AlCuTa (space group P-62m, no. 189) / MS1 / atomic volume: 14.6 Å^3/atom
Sn2AlCuO6 (space group R3, no. 146) / BLYP / atomic volume: 11.7 Å^3/atom
BeMgGe2As4 (space group I-4, no. 82) / rSCAN / atomic volume: 22.2 Å^3/atom
Sn2SrBaTe4 (space group P2/m, no. 10) / PBEsol / atomic volume: 35.3 Å^3/atom
Mg2SrPAs (space group P3m1, no. 156) / PBEsol / atomic volume: 23.6 Å^3/atom
ordered Sn0.4Si0.1Ge0.5 (space group Cm, no. 8) / PBEsol / atomic volume: 26.9 Å^3/atom
YLaO2BrI (space group Imm2, no. 44) / rVV10 / atomic volume: 23.6 Å^3/atom
Fe5Pb (space group P-3m1) / r2SCAN / atomic volume: 13.8 Å^3/atom